First-principles data

## Al(111) + 0.9 H nm⁻² (terrace), etch step *AlH2 + *H → AlH3(g) (the Al is an adatom, and takes H from the terrace), 1.10 nm² cell
r²SCAN+rVV10 results
remark: the saddle may be that of another motion
Al-H separation at the saddle point (bond formed in the reaction): 2.83 angstrom
Al–H separation at the saddle point (shortest of 3 bonds broken in the reaction): 1.63 angstrom
Al–H separation at the saddle point (longest of 3 bonds broken in the reaction): 3.34 angstrom
lower bound on the imaginary frequency of the transition state: 85 cm⁻¹